## ZrHf2C3 (space group P-3m1)
DFT (PBEsol) results
ρ: 10.82 g cm⁻³
mean NN distance: 2.309 Å
unit-cell parameter a: 3.272 Å
lattice parameter c: 8.013 Å
average Hf-site bond length (6 nearest neighbors): 2.306 Å